With GGA-PBEsol, we obtain for Hg2CdO3 in Cmc21 (remark: doubtful) a lattice constant c of 5.685 Å. With LDA+SOC, we obtain for a sheet of Al2SSe (keeping the Ga2SeS lattice) an ionization potential of 6.07 eV. With PET-OMAD-S (machine-learned potential), we obtain for CuSnZr6 in Pm-3, No. 200 a lowest optical phonon at the zone centre (negative if imaginary) of 78.90 cm⁻¹. Calculations on La2O6PbTi in R3, No. 146 with HSE yield a volume of 15.6 Å³/atom. With MACE-MPA-0 (machine-learned potential), we obtain for Ir2LiNaO6 in R3, No. 146 a shear modulus (Hill average) of 58.09 GPa, a Young's modulus (Hill average) of 154.9 GPa, an elastic constant C11 of 254.1 GPa, an elastic constant C12 of 117.2 GPa, an elastic constant C13 of 128.8 GPa and an elastic constant C33 of 167.4 GPa. Calculations on Au2Cu2Ni5 in Immm, No. 71 with GGA-PBEsol yield a magnetic moment of 0.19 μB/atom. Calculations on Co6NiTa2Si2 in P3m1 with SevenNet-l3i5 (machine-learned potential) (remark: without LO-TO splitting) yield a highest zone-center phonon of 350 cm-1. Calculations on Ge4NiPt3 in Pm, No. 6 with PET-OMat-S (machine-learned potential) yield a volume of 16.1 Å³/atom. With r²SCAN, we obtain for CuAuAgIn in F-43m a density of states within about 0.2 eV of the Fermi level of 0.253 states/eV per atom and a mean Fermi velocity of 13.94 10⁵ m/s. Calculations on triiron boride (Fe3B) in I-42m, No. 121 (ε_biax = -3.6% in the (100) plane) with HISS yield a density of states within about 0.4 eV of the Fermi level of 0.254 states/eV per atom, a spin polarisation near the Fermi level of -24.78 % and a largest spin moment on one atom of 2.933 μB. With rev-vdW-DF2, we obtain for ISe2 in C2/m, No. 12 a volume of 31.4 Å³/atom. With OFR2, we obtain for niobium disulphide (NbS2) in R-3m, No. 166 (uniaxial strain ε = +3% along [1-100]) a density of states within about 0.2 eV of the Fermi level of 0.649 states/eV per atom and a mean Fermi velocity of 4.151 10⁵ m/s. Calculations on Bi3CoMn in Cmmm, No. 65 (+1.8% [001]/[010] shear strain) with GGA-PBEsol yield a mean distance to the nearest neighbour of 2.660 Å, a shortest distance from Co to its first shell of neighbours of 2.574 Å and a longest distance from Co to its first shell of neighbours of 2.720 Å. Calculations on CdLa2O6Pt in R-3, No. 148 (uniaxial strain ε = +2.4% along [1-100]) with PET-OMAD-S+D3(BJ) (machine-learned potential) yield a volume of 13.5 Å³/atom. Calculations on Cu6MoO8 in Pm-3, No. 200 (uniaxial strain ∥ [110]: -3.6%, transverse dimensions constant) with r²SCAN (remark: doubtful) yield an energy relative to the unstrained cell of 9.313 meV/atom. With r²SCAN, we obtain for CuRuSrZn in R3m, No. 160 a calculated band gap of 0.00 eV.